First-principles data

Crystal, Symmetry, Theory, Result
Rb2Cu2CrTe4, C2/m, r2SCAN+rVV10, largest spin moment within a sphere 3.19 μB
CrNi2Pd, P4/mmm, DFT (r2SCAN), shear modulus 87.5 GPa; Young's modulus 225 GPa; Poisson ratio 0.29; density 9.24 g/cm³; hydrostatic bulk modulus 175 GPa; universal anisotropy index 0.75
Y2RuAg2, I4/mmm, DFT (r2SCAN), interband ε2 (3 eV) 10; interband ε2 (5 eV) 6.5
Mg2ZnBi2, Ibam, r2SCAN+rVV10, states at Fermi level with spin-orbit coupling 0.23 per eV per atom
C14H18Br2N2, P1, r2SCAN+rVV10 shifted to the HSE06 gap, refractive index at long wavelengths 1.78; electronic permittivity 3.18; refractive index at 589 nm 1.85; birefringence at long wavelengths 0.319; birefringence at 589 nm 0.374; Abbe number 15
RhPt2Zn5, I4/mmm, DFT (r2SCAN), formation energy -0.48 eV/atom
DyErCl6, C2, r2SCAN+rVV10 shifted to the HSE06 gap, refractive index at long wavelengths 1.74; electronic permittivity 3.01; refractive index at 589 nm 1.76; birefringence at long wavelengths 0.029; birefringence at 589 nm 0.032; Abbe number 40
Ti2RuIr, P4/mmm, DFT (r2SCAN), absorption of a small sphere in water (400 to 700 nm) 7.3 μm²/μm³; absorption of a small sphere in water (700 to 1350 nm) 4.9 μm²/μm³